Simulation summary

r²SCAN on r²SCAN+rVV10 geometries predicts that a C atom (in a molecule with no bond to the surface; bonded to O and 2 C; one of 2 alike) of intact adsorbed acetylacetone (enol) on α-cristobalite SiO2(101) surface with 2.4 OSi(CH3)3 and 2.4 OH groups per nm² (adsorption density 0.61 nm⁻²) (remark: one of several forms of this termination; at best metastable, as a reacted form is lower) has a Bader charge on C in the ground state of 0.79 e, a Bader charge on core-ionised C, counting the hole's positive charge of -0.32 e, a core-hole-induced increase in the adsorbate's Bader electron count (overestimates CT) of 0.09 and a highest minus lowest initial-state C 1s core-level shift (CLS) among like atoms of 0.20 eV.
PBEsol on r²SCAN+rVV10 geometries predicts that perovskite-structured KTaO3 (stress-free, space group Pm-3m, pseudocubic axes a ≤ b ≤ c) (remark: this method missed its lab check) has a high-frequency dielectric constant along a of 5.46, an ion-clamped dielectric constant along b of 5.46 and a c-axis electronic dielectric constant of 5.46.